* gaseous Ti(OMe)4(OMe2)⁺, doublet, cation of: (dimethyl ether)tetramethoxotitanium: ωB97X-D3(BJ) highest Hirshfeld spin population on one methoxo ligand 0.95, Hirshfeld spin population on the dimethyl ether ligand 0.00